Simulation summary

Calculations on VN in P63mc with DFT (LDA) (remark: doubtful: it includes the strain energy of another functional's geometry) yield a ΔE (vs. P63/mmc phase) of 384.5 meV atom⁻¹.